Computed values

Crystal & Space group & System & Theory & Remark & Excess energy with respect to bulk at 0 K with metallic tantalum as the reference for surplus atoms [eV per atom] & Nominal-area surface energy γ (0 K, excess atoms at the chemical potential of bulk Ta metal) [J/m^2] \\
\hline
trigonal ditantalum nitride (Ta$_{2}$N) & P-3m1, No. 164 & freestanding 1.24 nm (10-10) film, 14 atomic planes, both surfaces truncated at the Ta plane 0.89 Å above the next Ta plane & PBEsol on rescaled r2SCAN geometries & not checked against measurements & 0.387 & 2.91 \\